Calculated properties

Ga-substituted AlN in the layered hexagonal phase, kept flat, with Ga at 83.3% cation-site occupancy, 0 GPa, Ga40Al8N48 quasirandom supercell, single configuration by r2SCAN+rVV10 → cell parameter a 3.298 Å, lattice constant c 4.616 Å
gaseous GeH2MeCl, name: chloro(methyl)germane by PBE0-D3(BJ)//ωB97X-D3(BJ) (remark: not checked against measurements) → vertical ionization energy 10.61 eV, adiabatic ionisation energy 10.09 eV
Pca2₁ HfO2 with 18.8% In on cation sites, compensated by vacancies on 4.69% of O sites, no applied stress, random alloy modelled by one Hf26In6O61 SQS, single-domain, axis convention: 1 the longest axis, 3 parallel to P on the fluorite-referenced branch by r2SCAN+rVV10 → elastic constant C33 without internal-strain relaxation 439 GPa
clean Pt(111) surface, inhibitor layer of (dimethylamino)trimethylsilane (bound by SiMe3(NMe2) → SiC5H14N* + ½ H2), lateral cell area: 1.67 nm² by RPBE//r2SCAN+rVV10 (remark: r2SCAN+rVV10 missed its lab check on layers' densities and losses) → saturation uptake per unit area, until sites run out or further molecules gain over 0.8 eV less than the first 1.8 molecules per nm²
rutile TiO2 supercell (8 formula units) with 1 Hf substituting for Ti, (110) film clamped to the lattice of RuO2, space group P1, the ideal rutile cell's axes a ≤ b, single domain at 0 K and fixed strain by LDA (remark: the same calculation in r2SCAN+rVV10 missed its lab check; functionals disagree on how polar it is; for one orientation of the dopants; seems to include a switch that may be irreversible; the cell is polar, so this may be a frozen ferroelectric's response; r2SCAN+rVV10 missed a lab check of how strain shifts anatase's soft mode; undoped rutile TiO2 comes out much too soft) → induced polarization along the film normal at E = 1 MV/cm (softer bias polarity) 28.58 μC/cm2, out-of-plane energy storage density at 1 MV/cm (softer polarity) 7.48 J/cm³
the reactant complex of the gas-phase reaction Ru(chd)(CO)2 + B(OH)(OSiH3)2 → RuH(OB(OSiH3)2)(chd)(CO)2, singlet; second reactant: a molecular model of boron's hydroxyl; surface modeled: silica; chd: 1,3-cyclohexadiene by ωB97X-D3(BJ) → S − S(separated reactants) at 298 K and 1 bar -193.1 J/(mol K), Hirshfeld partial charge summed over the first reactant's atoms -0.02 e
the gas-phase silylation Ir(MeCp)(cod) + SiH4 → Ir(SiH3)(cod) + MeCpH, MeCpH: 1-methylcyclopentadiene, cod: 1,5-cyclooctadiene by transition-state theory with Eckart tunneling on PW6B95-D3(BJ)//ωB97X-D3(BJ) (remark: not checked against measurements; in ωB97M-V at 300 °C it's limited by the products' separation, so only an upper bound) → log10 k at 100 °C (high-pressure limit, k in cm³ molecule⁻¹ s⁻¹) -33.8, log10 k at 200 °C (high-pressure limit, k in cm³ molecule⁻¹ s⁻¹) -28.2, log10 k at 300 °C (high-pressure limit, k in cm³ molecule⁻¹ s⁻¹) -25.4, log10 k at 400 °C (high-pressure limit, k in cm³ molecule⁻¹ s⁻¹) -23.6
the first transition state in the aqueous cleavage of the Si-O bond of Si(OH)3-OAl(OH)3⁻ (a cluster model of a silicate of Al) by HF, 3 further explicit waters, etchant at 1 mol/L, associative path; at this point: Si-F forms by B3LYP-D4/C-PCM → d(Si–O) for the bond to the leaving group 1.610 Å, imaginary frequency magnitude 178 cm-1, Si-F distance (forming bond) 2.170 Å, angle between the forming bond and the leaving-group bond 87 °
m-HfO2, Mo_Hf, charge -2, spin 1, about C1 symmetry, nucleus: O with 3 Hf at 2.08 to 2.23 Å and 1 Mo at 2.29 Å, 2.29 Å from the atom with the most spin by DD-PBE0 on HSE06 geometries (remark: this charge is never the stable one) → ¹⁷O hyperfine coupling (Axx + Ayy + Azz)/3 -5.49 MHz, anisotropic ¹⁷O hyperfine coupling constant b (A∥ = a + 2b) -2.13 MHz, nuclear quadrupole coupling constant of ¹⁷O -1.51 MHz, Voronoi spin population of the atom 0.024 electrons
clean Co(0001) surface, full inhibitor layer of butanal (bound by butanal → C4H7O* + ½ H2), in-plane cell area 1.47 nm², areal density of 6.1 molecules/nm² by RPBE//r2SCAN+rVV10 (remark: r2SCAN+rVV10 missed its lab check on layers' densities and losses) → mean per-molecule reaction energy (ΔE) 0.71 eV, reaction energy for re-adsorption of the most weakly bound molecule 1.26 eV
low-density amorphous InGaZnO4 (5.53 g/cm³), O atom (bonded to 1 In and 2 Ga; 2.66 Å from the defect) at an O vacancy (charge +2; the missing O was bonded to 2 Ga and 2 Zn; nearest metals Zn at 2.1 Å, Ga at 2.3 Å, Ga at 2.4 Å, Zn at 2.4 Å and Ga at 2.9 Å) by r2SCAN (remark: not checked against measurements; a learned potential made the glass; without the cell's charged background, about 0.2 eV higher per unit of positive charge; with the core hole its sign may differ) → O 1s XPS binding energy shift (initial-state approximation) referenced to the mean of all O sites in the defect-free film 1.05 eV, O 1s BE shift (initial state only, same atom, defective minus pristine) 0.49 eV
single Al adatom on a MoS2 monolayer by HSE06+D3(BJ)//r2SCAN+rVV10 (remark: the same calculation in r2SCAN+rVV10 missed its lab check on metal adatoms; the program warned about an electronic state) → adsorption energy referenced to the isolated gas-phase atom (negative if bound) -1.715 eV
NH3 on the InP(100) 2×2 reconstruction, P-dimer terminated, one H per dimer, molecular adsorption, coverage 0.72 nm⁻² by ωB97M-V//r2SCAN+rVV10 (remark: not checked against measurements) → binding energy to the surface (negative if bound) -0.49 eV
Pca2₁ HfO2 with 6.25% Ba on cation sites, compensated by vacancies on 3.12% of O sites, 0 GPa, Hf30Ba2O62 quasirandom supercell, single configuration by r2SCAN (remark: not checked against measurements) → ε∞ (mean) 4.65
second intermediate in the aqueous cleavage of the Si-Si bond of SiH2(OH)-SiH2OH (a cluster model of silicon) by water, 3 further explicit waters, in pure water, associative path; at this point: with the bond broken and a new group on the center by ωB97M-V/SMD//B3LYP-D4 → charge of the central Si in Knizia's intrinsic atomic orbital scheme 1.37 e, IAO partial charge of the leaving silicon atom 0.18 e
pristine TiN(100), reaction [C2H3O2]* + Zr(NMe2)4 → NMe2* + [C2H3O2]Zr(NMe2)3* (Zr(NMe2)4 = tetrakis(dimethylamido)zirconium) at a full inhibitor layer of acetic acid (bound by AcOH → C2H3O2* + ½ H2; 5.6 per nm²), lateral cell area: 1.78 nm² by r2SCAN+rVV10 (remark: not checked against measurements; a higher saddle may lie on the way; an unconfirmed saddle) → ΔE‡ relative to the separated reactants 1.41 eV
gaseous AlMeBr2⁻, doublet, anion of: dibromo(methyl)aluminium by ωB97X-D3(BJ) → distance between the aluminum and carbon atoms 1.988 Å, distance from central Al to ligand Br 2.388 Å, Br–Al–Br angle 107 °, angle Br-Al-C 107 °
a 3-atom Ir cluster on bare Ge(100), with buckled dimers (p(2×2)), lowest form found, including any reaction with the surface by PBEsol (remark: the same calculation in r2SCAN+rVV10 missed its lab check; may include a change of the surface itself; an atom lies within the surface; it reacts with the surface, and a lower structure may well be missing) → cluster binding energy per atom vs. separated adatoms on the surface (positive = bound) 1.68 eV, energy per metal atom referenced to the bulk phase of the metal 0.16 eV, Eb/n relative to isolated gas-phase atoms (positive = bound) 8.22 eV
pristine amorphous Al2O3, MoCl5 adsorbed on a full inhibitor layer of (dimethylamino)trimethylsilane (bound by SiMe3(NMe2) → SiC4H12N* + CH3*; 0.9 per nm²), lateral cell area: 1.11 nm² by transition-state theory on HSE06-D3(BJ)//r2SCAN+rVV10 (remark: not checked against measurements; one patch of a glass that a learned potential made; with estimated vibrations) → kB T² d ln k_des/dT for molecular desorption at 400 °C 1.51 eV, log10 k_des (k_des in s⁻¹) for desorption of the intact molecule at 250 °C 3.4, log10 k_des (k_des in s⁻¹) for desorption of the intact molecule at 400 °C 6.7, log10 k_des (k_des in s⁻¹) for desorption of the intact molecule at 550 °C 8.7
gaseous Ge(NMe2), name: (dimethylamido)germanium by r2SCAN-D4//ωB97X-D3(BJ) (remark: not checked against measurements; a ground state's spin is unsure) → adiabatic electron affinity (AEA) 0.44 eV, vertical detachment energy of the anion 0.72 eV
5-atom Ir nucleus on low-cristobalite SiO2(101) covered with 4.9 NH2 per nm², minimum-energy configuration found, non-reacted with the surface by rev-vdW-DF2 (remark: the same calculation in r2SCAN+rVV10 missed its lab check; may include a change of the surface itself; rests on an intact structure that is metastable against reacting with the surface; the surface is metastable, as it has a lower form) → cluster binding energy per atom vs. separated adatoms on the surface (positive = bound) 1.33 eV, detachment energy of one atom to an isolated adatom 1.74 eV, energy per metal atom referenced to the bulk phase of the metal 3.16 eV, Eb/n relative to isolated gas-phase atoms (positive = bound) 4.55 eV
gas-phase dissociative ionization e⁻ + PEt2 → PEt + C2H5⁺ + 2 e⁻ by B2GP-PLYP-D3(BJ)//ωB97X-D3(BJ) (remark: not checked against measurements) → thermodynamic threshold (T = 0 K) 10.80 eV
CaF2 (Fm-3m), La on Ca's site, in its lowest form at each charge by HSE06 (remark: the supercell may bias an open shell's anisotropy; not checked against measurements) → lowest principal elastic dipole moment at charge 0 (positive sign: defect expands the lattice) 4.9 eV, P2 (q = 0), elastic dipole tensor eigenvalue with P1 ≤ P2 ≤ P3 (positive for expansion) 7.6 eV, largest principal value of the elastic dipole tensor in charge state 0 (positive for lattice expansion) 7.6 eV
the gas-phase reaction MoOF4 + SiH3NHSiH3 → Mo(N(SiH3)2)(OH)F4, second reactant: a molecular model of an imide bridge; surface modeled: silicon nitride by transition-state theory with Eckart tunneling on CCSD(T)//ωB97X-D3(BJ) (remark: not checked against measurements; its basis overbinds saddles with such heavy atoms, so the barrier is probably too low) → log10 k at 100 °C (high-pressure limit, k in cm³ molecule⁻¹ s⁻¹) -36.7, log10 k at 200 °C (high-pressure limit, k in cm³ molecule⁻¹ s⁻¹) -32.2, log10 k at 300 °C (high-pressure limit, k in cm³ molecule⁻¹ s⁻¹) -29.3, log10 k at 400 °C (high-pressure limit, k in cm³ molecule⁻¹ s⁻¹) -27.1
elementary step CCHCCHCH(C)O* + * → CCHCCCH(C)O* + H* on Ru(10-15) by optB88-vdW//rev-vdW-DF2 (remark: the same calculation in rev-vdW-DF2 missed its lab check) → Ea from the adsorbed reactant 1.01 eV
Br atom loss from gaseous RuBr2(CO)2 to form RuBr(CO)2 by CCSD(T)//ωB97X-D3(BJ) (remark: not checked against measurements) → bond dissociation energy at 0 K 2.45 eV
gaseous TaCl2(OMe)⁻, anion of: dichloro(methoxo)tantalum by ωB97M-V//ωB97X-D3(BJ) → spin multiplicity of the ground state 2
non-crystalline In2O3, O atom (bonded to 3 In at 2.07 to 2.13 Å) (the higher in coupling of 2 such), quenched structure 2, no defects by HSE06 on r2SCAN geometries (remark: such values missed their lab check; a learned potential made the glass) → ¹⁷O quadrupolar coupling constant C_Q 6.06 MHz
oxygen vacancy in amorphous indium–gallium–zinc oxide (In:Ga:Zn atomic ratio 1:3:6), sample average by HSE06 (relaxed in HSE06) + transition-state theory with r2SCAN prefactors (remark: a learned potential made the glass; not checked against measurements) → trap-limited defect diffusivity at 100 °C as log10(D in cm²/s), EF at the CBM, trapping in charge state 0 -24.2, trap-limited defect diffusivity at 200 °C as log10(D in cm²/s), EF at the CBM, trapping in charge state 0 -19.3, trap-limited defect diffusivity at 300 °C as log10(D in cm²/s), EF at the CBM, trapping in charge state 0 -16.1, trap-limited defect diffusivity at 400 °C as log10(D in cm²/s), EF at the CBM, trapping in charge state 0 -13.9
gas-phase electron-impact dissociative ionization TiOBr2 + e⁻ → O⁺ + TiBr2 + 2e⁻ by CCSD(T)//ωB97X-D3(BJ) (remark: not checked against measurements; a large triples correction) → thermodynamic threshold (T = 0 K) 20.32 eV
oxygen atom at a regular site near the amorphous Al2O3/amorphous In3GaZn2O8 interface, 5.2 Å into the amorphous Al2O3 from interface 1, total charge +1, reaction: O-H → H on another O, sought towards the channel's middle by r2SCAN + transition-state theory with a kT/h prefactor (remark: one path at one site in one model; not checked against measurements) → common logarithm of the forward rate coefficient in s⁻¹, with zero-point correction, at 125 °C 8.5, common logarithm of the forward rate coefficient in s⁻¹, with zero-point correction, at 400 °C 10.5, zero-point-corrected log10 of the reverse reaction rate in s⁻¹ at 125 °C 6.1, zero-point-corrected log10 of the reverse reaction rate in s⁻¹ at 400 °C 9.1
Rh growth on Rh(211) by thermal ALD with alternating pulses of Rh(C2H4)2(acac) and H2, doses: 10 Pa for 2 s then 100 Pa for 10 s, with 5 s purges, acac: acetylacetonate by a mean-field microkinetic model on optB88-vdW//rev-vdW-DF2 (worse than guessing on published processes) (remark: this model missed its lab check; every site acts as a step edge in the model; the model has no sink for the precursor's carbon, so any that stays limits growth; no sign that the precursor is stable; saturation is unsure, as dense layers rebuild the surface; the window has gaps) → ALD process window, max. temperature (50–400 °C scanned) 400 °C